DFT results

crystal  symmetry  system  lab value  method  remark  result
MoCuAl4  P4/mmm  -  -  MACE-MPA-0 (machine-learned potential)  doubtful: it relaxed to a cell whose proportions differ from the given one's by over 8%  C11 73.65 GPa; C12 129.0 GPa; C13 85.13 GPa; C33 148.5 GPa; C44 63.97 GPa
RhCu  Pm-3m  -  -  HSE12  without LO-TO splitting  highest-frequency Γ mode without LO–TO splitting 243 cm⁻¹
Zn5Se3STe  Cm  biaxially strained by +2% in the (001) plane  -  hybrid DFT (HSE06)  -  theoretical smallest direct gap 2.036 eV
TaIr2Ga  I4/mmm  -  -  DFT (r2SCAN)  -  basal-plane resistivity scaling figure of merit (ρ0λ) 69.96 10⁻¹⁶ Ω m²; c-axis resistivity scaling figure of merit (ρ0λ) 17.61 10⁻¹⁶ Ω m²
VCoGe  P63/mmc  -2.4% biaxial strain in the (0001) plane, other dimensions held  -  DFT (PBEsol)  doubtful: the average over energy may be far from the value at the Fermi level itself, and can even change the other way  mean density of states in a window of roughly ±0.2 eV centred on EF 0.992 states/eV per atom
Si7C  Amm2  -3% biaxial (010) strain at constant perpendicular cell length  -  DFT (PBEsol)  -  mean nearest-neighbour (NN) spacing 2.102 Å; minimum first-shell coordination distance d_min of Si 1.950 Å; maximum distance from Si to its first-shell neighbors 2.338 Å
MgCl2  I-42d  -  MgCl2 (R-3m): band gap 9.2 eV  DFT (PBEsol)  -  theoretical electronic band gap 5.2 eV
Be2CuAlTe4  I-42m  under 3 GPa  -  hybrid DFT (HSE06)  -  theoretical smallest direct gap 2.383 eV
Nb4Co3Ir  I4/mmm  -  -  MACE-MPA-0 (machine-learned potential)  -  mean atomic volume 15 A^3/atom
Rh6Al2B  Fm-3m  -  -  DFT (PBEsol)  -  lowest zone-center optical phonon frequency (negative if imaginary) 28.57 cm⁻¹; λe-ph 0.377; electronic mean free path at T = 300 K 5.188 nm
In2Al2N3As  Cm  -  -  LAK  -  mean density of states in a window of roughly ±0.2 eV centred on EF 0.037 states/eV per atom
Hf2MoSb  P4/mmm  -  -  DFT (PBEsol)  -  lowest zone-center optical phonon frequency (negative if imaginary) 86.69 cm⁻¹; ρph(300 K) in the ab plane 36.45 μΩ-cm; ρph(300 K) along c 21.58 μΩ-cm; λe-ph 0.524; electronic mean free path at T = 300 K 4.175 nm